Calculations on a-Zr28Hf3.4Al2.4O66.3 with r2SCAN+rVV10 (remark: a learned potential made the glass; this method failed its lab check; its conductivities tend to be low) yield an Allen–Feldman κ at 600 K of 1.19 W/(m·K).
With r2SCAN+rVV10, we obtain for a-In13.9Sn13.9Mg11.9O60.4 (remark: a learned potential made the glass) a dens. of 5.935 g/cm³, a Young's modulus (Y) of 122.646 GPa, an average cation coordination number of 5.575, an avg. bond length of 2.097 Å and a formation energy of -2.053 eV/atom.